Relaxed structures from a DFT study of interstitial H next to interstitial N in AlN (P63mc)

They can include metastable forms, forms that only their symmetry keeps from distorting, and reference structures, such as a clean host or a free molecule. Many lattices were held, and may come from another functional. Learned potentials proposed many of the starting structures, and made any amorphous part.

A supercell with the defect (36 Al, 1 H and 37 N atoms, charge +1, net moment 1 μB), relaxed in r2SCAN:
74
Lattice="-7.7678 -2.6908 -4.9789 7.7678 2.6908 -4.9789 4.6607 -8.0725 4.9789" pbc="T T T"
H 0.337 -0.243 -8.616
N 1.353 -0.371 -8.496
N -1.516 -0.917 -8.046
N 1.524 -1.434 -7.677
Al -0.192 -2.022 -7.294
N -1.566 -4.495 -5.557
N 1.553 -4.484 -5.565
N 4.656 -4.461 -5.586
N -3.121 -1.791 -5.568
N 4.664 0.893 -5.566
N -0.052 -1.834 -5.453
N 3.142 -1.81 -5.486
Al 1.559 -6.28 -4.976
Al 4.655 -6.235 -5.016
Al -3.115 -3.585 -4.976
Al 3.104 -3.61 -4.951
Al 1.549 -0.913 -4.99
Al 6.22 1.783 -4.999
Al -0.008 -3.641 -4.928
Al -1.591 -0.886 -4.942
Al 4.687 -0.888 -4.95
N -4.626 -6.333 -3.081
N -1.551 -6.283 -3.079
N 1.559 -6.278 -3.08
N 4.622 -6.207 -3.095
N 7.812 -6.209 -3.096
N -3.122 -3.593 -3.068
N 0 -3.613 -3.056
N 3.086 -3.581 -3.07
N 6.2 -3.611 -3.085
N 7.726 -0.997 -3.078
N -1.572 -0.895 -3.062
N 1.552 -0.883 -3.059
N 4.675 -0.886 -3.064
Al -3.083 -7.21 -2.501
Al 0.007 -7.161 -2.492
Al 3.1 -7.167 -2.482
Al 6.235 -6.882 -2.464
Al -1.546 -4.494 -2.478
Al 1.554 -4.492 -2.468
Al 4.63 -4.445 -2.483
Al 7.795 -4.431 -2.495
Al 6.182 -1.851 -2.476
Al -3.115 -1.791 -2.481
Al -0.026 -1.813 -2.532
Al 3.125 -1.796 -2.53
Al 9.332 -1.806 -2.486
Al 4.645 0.905 -2.489
Al -4.497 -4.631 -2.367
N -1.556 -9.756 -0.714
N 3.101 -7.183 -0.595
N 6.217 -7.178 -0.619
N 0.008 -7.149 -0.598
N -1.553 -4.478 -0.589
N 1.561 -4.477 -0.576
N 4.659 -4.481 -0.595
N 7.77 -4.475 -0.6
N 10.885 -4.487 -0.583
N 0.002 -1.798 -0.629
N 3.119 -1.792 -0.62
Al 1.574 -0.82 -0.384
Al -0.002 -8.936 -0.027
Al -1.553 -6.271 -0.007
Al 1.559 -6.267 0.003
Al 4.64 -6.274 -0.018
Al 7.788 -6.265 -0.014
Al 0.004 -3.588 -0.001
Al 3.108 -3.581 0.003
Al 6.212 -3.596 0.004
N 1.577 -6.27 1.898
N 4.65 -6.286 1.86
N 7.79 -6.256 1.865
Al 6.219 -7.121 2.402
Al 3.111 -7.177 2.491

A supercell with the defect (36 Al, 1 H and 37 N atoms, charge +1, net moment 1 μB), relaxed in HSE06:
74
Lattice="-7.7678 -2.6908 -4.9789 7.7678 2.6908 -4.9789 4.6607 -8.0725 4.9789" pbc="T T T"
H 0.331 -0.241 -8.611
N 1.346 -0.372 -8.493
N -1.514 -0.918 -8.046
N 1.521 -1.427 -7.685
Al -0.193 -2.025 -7.292
N -1.566 -4.495 -5.557
N 1.553 -4.485 -5.564
N 4.656 -4.461 -5.586
N -3.12 -1.791 -5.569
N 4.664 0.893 -5.566
N -0.051 -1.834 -5.452
N 3.14 -1.809 -5.487
Al 1.56 -6.281 -4.977
Al 4.656 -6.235 -5.016
Al -3.114 -3.585 -4.976
Al 3.104 -3.609 -4.951
Al 1.549 -0.913 -4.988
Al 4.686 -0.889 -4.95
Al 6.221 1.782 -4.999
Al -0.008 -3.641 -4.928
Al -1.59 -0.886 -4.942
N -4.627 -6.333 -3.081
N -1.551 -6.283 -3.079
N 1.56 -6.278 -3.08
N 4.622 -6.207 -3.095
N 7.813 -6.209 -3.096
N -3.121 -3.593 -3.068
N 0 -3.614 -3.055
N 3.086 -3.58 -3.07
N 6.2 -3.613 -3.085
N 7.726 -0.998 -3.077
N -1.571 -0.896 -3.062
N 1.552 -0.882 -3.057
N 4.676 -0.887 -3.064
Al -3.084 -7.21 -2.502
Al 0.007 -7.161 -2.493
Al 3.1 -7.167 -2.482
Al 6.235 -6.878 -2.463
Al -1.546 -4.495 -2.478
Al 1.554 -4.492 -2.468
Al 4.629 -4.445 -2.484
Al 7.797 -4.431 -2.496
Al 6.183 -1.852 -2.477
Al -3.114 -1.792 -2.481
Al -0.026 -1.813 -2.533
Al 3.125 -1.796 -2.531
Al 9.332 -1.806 -2.487
Al 4.646 0.905 -2.489
Al -4.498 -4.63 -2.368
N -1.556 -9.756 -0.715
N 3.102 -7.183 -0.595
N 6.217 -7.177 -0.618
N 0.008 -7.149 -0.598
N -1.553 -4.479 -0.588
N 1.561 -4.477 -0.576
N 4.659 -4.481 -0.595
N 7.771 -4.476 -0.6
N 10.886 -4.488 -0.582
N 0.003 -1.799 -0.629
N 3.119 -1.791 -0.619
Al 1.573 -0.819 -0.386
Al -0.002 -8.936 -0.027
Al -1.553 -6.272 -0.008
Al 1.559 -6.267 0.003
Al 4.64 -6.273 -0.018
Al 7.789 -6.265 -0.014
Al 0.004 -3.589 -0.001
Al 3.108 -3.581 0.002
Al 6.212 -3.597 0.004
N 1.578 -6.27 1.898
N 4.651 -6.286 1.86
N 7.791 -6.256 1.865
Al 6.22 -7.119 2.402
Al 3.112 -7.178 2.491

A supercell with the defect (36 Al, 1 H and 37 N atoms, charge +1, net moment 1 μB), relaxed in PBEsol:
74
Lattice="-7.7678 -2.6908 -4.9789 7.7678 2.6908 -4.9789 4.6607 -8.0725 4.9789" pbc="T T T"
H 0.3 -0.244 -8.625
N 1.337 -0.371 -8.503
N -1.51 -0.917 -8.047
N 1.519 -1.413 -7.663
Al -0.191 -2.025 -7.285
N -1.565 -4.496 -5.557
N 1.553 -4.485 -5.566
N 4.657 -4.461 -5.585
N -3.12 -1.791 -5.569
N 4.665 0.892 -5.565
N 3.144 -1.81 -5.48
N -0.054 -1.837 -5.439
Al 1.56 -6.281 -4.977
Al 4.657 -6.237 -5.015
Al -3.113 -3.585 -4.977
Al 3.105 -3.611 -4.951
Al 1.549 -0.914 -4.998
Al 6.222 1.781 -5.001
Al -0.007 -3.646 -4.925
Al -1.593 -0.885 -4.939
Al 4.689 -0.888 -4.949
N -4.627 -6.33 -3.081
N -1.551 -6.283 -3.079
N 1.56 -6.278 -3.081
N 4.619 -6.209 -3.095
N 7.816 -6.211 -3.097
N -3.12 -3.591 -3.07
N 0.001 -3.617 -3.052
N 3.086 -3.582 -3.069
N 6.2 -3.615 -3.086
N 7.728 -1 -3.079
N -1.572 -0.894 -3.059
N 1.553 -0.882 -3.059
N 4.679 -0.885 -3.062
Al -3.083 -7.209 -2.501
Al 0.007 -7.161 -2.492
Al 3.099 -7.169 -2.483
Al 6.235 -6.882 -2.462
Al -1.548 -4.495 -2.477
Al 1.555 -4.494 -2.466
Al 4.63 -4.445 -2.482
Al 7.797 -4.431 -2.496
Al 6.183 -1.853 -2.476
Al -3.113 -1.793 -2.481
Al -0.025 -1.814 -2.538
Al 3.127 -1.796 -2.535
Al 9.333 -1.803 -2.488
Al 4.648 0.907 -2.49
Al -4.501 -4.623 -2.367
N -1.556 -9.752 -0.717
N 3.101 -7.184 -0.595
N 6.217 -7.177 -0.614
N 0.009 -7.149 -0.596
N -1.552 -4.479 -0.587
N 1.563 -4.477 -0.574
N 4.659 -4.481 -0.594
N 7.771 -4.475 -0.601
N 10.886 -4.488 -0.58
N 0.003 -1.801 -0.632
N 3.123 -1.792 -0.622
Al 1.574 -0.82 -0.396
Al -0.002 -8.937 -0.027
Al -1.552 -6.272 -0.008
Al 1.56 -6.267 0.003
Al 4.639 -6.274 -0.02
Al 7.789 -6.265 -0.016
Al 0.006 -3.587 -0.002
Al 3.109 -3.578 0.002
Al 6.212 -3.598 0.004
N 1.579 -6.269 1.899
N 4.648 -6.285 1.859
N 7.793 -6.254 1.864
Al 6.221 -7.119 2.395
Al 3.112 -7.177 2.493

A supercell with the defect (36 Al, 1 H and 37 N atoms, charge +1, net moment 1 μB), relaxed in RPBE:
74
Lattice="-7.7678 -2.6908 -4.9789 7.7678 2.6908 -4.9789 4.6607 -8.0725 4.9789" pbc="T T T"
H 0.319 -0.247 -8.626
N 1.346 -0.371 -8.504
N -1.515 -0.917 -8.046
N 1.521 -1.421 -7.659
Al -0.196 -2.023 -7.286
N -1.565 -4.496 -5.556
N 1.553 -4.484 -5.566
N 4.656 -4.46 -5.585
N -3.122 -1.791 -5.568
N 4.664 0.892 -5.565
N 3.144 -1.81 -5.478
N -0.055 -1.835 -5.439
Al 1.56 -6.28 -4.978
Al 4.656 -6.236 -5.015
Al -3.114 -3.585 -4.977
Al 3.105 -3.612 -4.951
Al 1.549 -0.915 -4.996
Al 6.222 1.781 -5
Al -0.007 -3.645 -4.926
Al -1.594 -0.884 -4.939
Al 4.69 -0.888 -4.948
N -4.626 -6.331 -3.082
N -1.551 -6.283 -3.079
N 1.559 -6.278 -3.081
N 4.619 -6.208 -3.094
N 7.816 -6.211 -3.097
N -3.12 -3.591 -3.07
N 0 -3.617 -3.053
N 3.085 -3.583 -3.069
N 6.2 -3.614 -3.086
N 7.727 -0.999 -3.08
N -1.573 -0.894 -3.059
N 1.553 -0.882 -3.057
N 4.679 -0.884 -3.061
Al -3.083 -7.21 -2.501
Al 0.007 -7.161 -2.492
Al 3.099 -7.169 -2.484
Al 6.235 -6.88 -2.46
Al -1.548 -4.495 -2.478
Al 1.555 -4.494 -2.466
Al 4.63 -4.444 -2.482
Al 7.797 -4.431 -2.497
Al 6.183 -1.852 -2.476
Al -3.113 -1.792 -2.48
Al -0.027 -1.814 -2.538
Al 3.127 -1.797 -2.534
Al 9.333 -1.803 -2.488
Al 4.646 0.907 -2.489
Al -4.496 -4.626 -2.365
N -1.556 -9.751 -0.718
N 3.101 -7.184 -0.596
N 6.217 -7.179 -0.613
N 0.009 -7.148 -0.596
N -1.552 -4.479 -0.588
N 1.562 -4.476 -0.574
N 4.66 -4.481 -0.594
N 7.771 -4.475 -0.601
N 10.886 -4.488 -0.58
N 0.002 -1.801 -0.631
N 3.123 -1.794 -0.621
Al 1.575 -0.821 -0.401
Al -0.003 -8.937 -0.027
Al -1.553 -6.272 -0.009
Al 1.56 -6.267 0.003
Al 4.639 -6.274 -0.021
Al 7.789 -6.265 -0.016
Al 0.005 -3.587 -0.003
Al 3.109 -3.579 0.002
Al 6.212 -3.598 0.004
N 1.579 -6.269 1.899
N 4.648 -6.286 1.858
N 7.792 -6.254 1.864
Al 6.22 -7.118 2.395
Al 3.112 -7.177 2.493
